Formula	Symmetry	Theory	Result
orthorhombic Ba₄AsCl₅	Immm	r2SCAN+rVV10 shifted to the HSE06 gap	n (E ∥ a, λ = 589 nm) 2.25; n (E ∥ b, λ = 589 nm) 2.05; refractive index along the c axis at 589 nm 2.08
monoclinic Mg₅CrS₆	C2/m	r2SCAN shifted to the HSE06 gap	589 nm refractive index along an indicatrix axis inclined at 16° to a 2.30; principal index of refraction at λ = 589 nm with vibration direction 35° from c 2.34; n (E ∥ b, λ = 589 nm) 2.35
monoclinic Pb₂Mn₃(HPO₄)₂(PO₄)₂	P2₁/c	r2SCAN+U shifted to the HSE06 gap	589 nm refractive index along an indicatrix axis inclined at 9° to a 1.79; n (E ∥ b, λ = 589 nm) 1.80; n (λ = 589 nm, E nearly ⊥ ab) 1.80
triclinic RaFe₂(P₂O₇)₂	P1̄	r2SCAN+U shifted to the HSE06 gap	principal index of refraction at λ = 589 nm with vibration direction 36° from c 1.70; refractive index at 589 nm for light polarized at 52° to b 1.72; 589 nm refractive index along an indicatrix axis inclined at 41° to a 1.74